Simulation summary

Q: What does SevenNet-0 (machine-learned potential) give for BaCaSc4O8 in F-43m?
A: The ΔEf is -3.31 eV/atom.